Calculated properties

## ZrTi5N6(131) (#12)
PET-MAD, on structures that it relaxed and DFT didn't results
remark: on (131), O next to Zr, H to N and Zr
barrier to splitting adsorbed H2O by a learned potential, which relaxed the structures: 0.43 eV
transition-state energy for splitting H2O by a learned potential, which relaxed the structures: -0.36 eV

## Ti3V3Ge5(010) (#12)
PET-MAD, on structures that it relaxed and DFT didn't results
remark: on (010), O next to Ti and V, H to Ge and Ti
barrier to splitting adsorbed H2O by a learned potential, which relaxed the structures: 0.73 eV
transition-state energy for splitting H2O by a learned potential, which relaxed the structures: -0.317 eV